With PBE+D3(BJ), we obtain for a sheet of WMoTe4 (Cm) (1 layer) an electron affinity of 3.59 eV.